Simulation summary

| Compound | Symmetry | Case | Functional | Remark | Result |
|---|---|---|---|---|---|
| NiIr₃ | #12 | - | r2SCAN + spin-orbit coupling | - | Ni orbital magnetic moment (spin quantization axis along b) 0.007 μ_B; local orbital moment on Ni with [0.13 0 1] as the spin quantisation axis 0.021 μ_B |
| YbOs2Al10 | Cmcm | - | r2SCAN | - | zz component of the Os electric-field-gradient tensor in its principal axis system 7.10 ×10²¹ V/m²; asymmetry parameter η of the Os EFG tensor 0.27; abs(CQ) for Os 148 MHz; highest ν_NQR(Os) 74.8 MHz |
| IrAu2Sn6 | Immm | 193Ir Mössbauer spectrum | r2SCAN | - | Mössbauer quadrupole splitting of iridium -0.19 mm/s; zz component of the Ir electric-field-gradient tensor in its principal axis system -1.21 ×10²¹ V/m²; asymmetry parameter η of the Ir EFG tensor 0.47 |
| GdBi₂O₄Br | #123 | - | r2SCAN + spin-orbit coupling | - | MAE/V 0.071 MJ/m³; anisotropy energy E_ani 0.063 meV per magnetic atom |
| CaHfTi2O7 | P-1 | Al on Hf's site, site 2i at 0.5 0.76 0.97, in the growth that favours it most | r2SCAN with HSE06 band edges | - | charge-state +3 formation energy (EF at the VB maximum) -1.64 eV; charge-state +2 formation energy (EF at the VB maximum) -0.55 eV; charge-state -1 formation energy (EF at the VB maximum) 3.46 eV |
| α-BiTaO₄(010) covered by CdSb-type ZnAs(001) | - | - | r2SCAN+rVV10 with HSE06 band edges | - | valence band discontinuity ΔEv (positive if higher in the film) 1.60 eV; conduction band discontinuity ΔEc (positive if higher in the film) -1.62 eV |
| TaFeRhZn | F-43m | - | r2SCAN | The state that began with all its spins parallel has moments of quite other sizes, and lies 9.1 meV per spin above this order in r2SCAN, which is far less than in the model. So its spins don't follow the model, and none of these values can be relied on | Curie-Weiss temperature θCW -996 K |
| Cd2SnSiAs4 | I-42m | electrons | HSE06 + spin-orbit coupling | - | Seebeck coefficient S at T = 300 K and doping concentration 1e+18 cm⁻³ -105 uV/K; Seebeck coefficient S at T = 300 K and doping concentration 1e+19 cm⁻³ -85 uV/K; Seebeck coefficient S at T = 300 K and doping concentration 1e+20 cm⁻³ -47 uV/K |
| Zr4ZnAl | I422 | - | r2SCAN | - | interstitial electron count per f.u. 0.15 |
| InTa6Cl18 | R-3 | - | r2SCAN | - | nearest-neighbour bond length d(Ta–Cl) 2.43 Å; nearest-neighbour bond length d(In–Cl) 2.56 Å |
| Ca₄Ag₂Au | #166 | Mössbauer hyperfine parameters of 197Au | r2SCAN | - | Mössbauer quadrupole splitting of gold -0.05 mm/s; zz component of the Au electric-field-gradient tensor in its principal axis system -0.52 ×10²¹ V/m²; asymmetry parameter η of the Au EFG tensor 0.00 |
| FeCrO3 | R-3 | - | r2SCAN + spin-orbit coupling | - | m_orb(Fe) for M ∥ c 0.021 μ_B; orbital contribution to the Fe magnetic moment with spins oriented along the a axis 0.022 μ_B |